First-principles data

Formula; Symmetry; Functional; Remark; Formation energy referenced to the Cccm phases of Ca4BiTe2Br and Ca4SbTe2Br [meV/atom]
Ca8BiSbTe4Br2; #21; HSE06 hybrid DFT; doubtful: it includes the strain energy of another functional's geometry; 0.037